{"formula": "CoNiSi4", "sg": "P4/mmm, No. 123", "case": "neutral nickel vacancy (VNi), relative to the pure elements, supercell of 24 atoms", "xc": "PBE", "formation energy [eV]": 2.51}
{"formula": "ordered Sn0.5Ge0.5", "sg": "P3m1, No. 156", "case": "neutral tin vacancy (VSn) (site 1 of 3), 24-atom simulation cell, Ge-rich chemical potentials", "xc": "LDA", "formation energy [eV]": 2.65}
{"formula": "GeSi4C4Sn", "sg": "Cm", "case": "neutral C interstitial, 30-atom cell, from the pure elements", "xc": "PBE", "formation energy [eV]": 2.96}
{"formula": "ordered Ga0.75Al0.25N", "sg": "P-43m, No. 215", "case": "neutral aluminum on the gallium site (AlGa), relative to the pure elements, supercell of 32 atoms", "xc": "rev-vdW-DF2", "remark": "doubtful: it includes the strain energy of another functional's geometry", "formation energy [eV]": -1.98}
{"formula": "SnGe3Si2N8", "sg": "Pm, No. 6", "case": "neutral nitrogen vacancy (VN) (site 4 of 8), relative to the pure elements, supercell of 28 atoms", "xc": "LDA", "formation energy [eV]": 1.88}
{"formula": "FeB-type HfSi", "case": "neutral hafnium vacancy (VHf), 32-atom simulation cell, Si-rich chemical potentials", "xc": "LAK", "remark": "doubtful: it includes the strain energy of another functional's geometry", "formation energy [eV]": 1.97}
{"formula": "Ta3TiC4", "sg": "P4/mmm, No. 123", "case": "neutral titanium vacancy (VTi), relative to the pure elements, supercell of 32 atoms", "xc": "MACE-MPA-0 (machine-learned potential)", "formation energy [eV]": 5.50}
{"formula": "zinc-blende CdTe", "sg": "F-43m", "case": "neutral Cd vacancy, 32-atom cell, Cd-rich", "xc": "MACE-MPA-0+D3(BJ) (machine-learned potential)", "formation energy [eV]": 1.23}
{"formula": "MgAgAs-type TiPtGe", "case": "neutral germanium on the platinum site (GePt), relative to the pure elements, supercell of 24 atoms", "xc": "PBE", "remark": "doubtful", "formation energy [eV]": 4.73}
{"formula": "wurtzite CdSe", "case": "neutral selenium vacancy (VSe), 36-atom simulation cell, Cd-rich chemical potentials", "xc": "RPBE", "formation energy [eV]": 1.61}
{"formula": "theta-TaN", "sg": "P-6m2", "case": "neutral N vacancy, 36-atom cell, Ta-rich", "xc": "PET-OMat-S (machine-learned potential)", "formation energy [eV]": 1.49}
{"formula": "WMoSeTe3", "sg": "P3m1", "case": "neutral Se-on-Mo antisite, 24-atom cell, from the pure elements", "xc": "rev-vdW-DF2", "formation energy [eV]": 4.00}
{"formula": "SnGe9", "sg": "Cm", "case": "neutral O interstitial, 30-atom cell, Sn-rich", "xc": "MACE-MPA-0 (machine-learned potential)", "formation energy [eV]": -1.59}
{"formula": "BiSb3Te6", "case": "neutral antimony vacancy (VSb) (site 3 of 3) in a sheet, relative to the pure elements, supercell of 20 atoms", "xc": "SCAN", "remark": "doubtful: it includes the strain energy of another functional's geometry", "formation energy [eV]": 1.69}
{"formula": "Si-III", "case": "neutral nitrogen interstitial defect (N(i)), relative to the pure elements, supercell of 32 atoms", "xc": "PET-OMat-S (machine-learned potential)", "formation energy [eV]": -0.09}
{"formula": "GaSe", "case": "neutral gallium vacancy (VGa) in a sheet, 36-atom simulation cell, Se-rich chemical potentials", "xc": "PBEsol", "formation energy [eV]": 1.03}